Computed values

According to DD-RSH-CAM, Al_Ga in zinc-blende GaSb has an Al–Sb nearest-neighbour bond length for charge 0 of 2.64 Å and an Al displacement from the ideal lattice site, charge state 0 of 0.01 Å.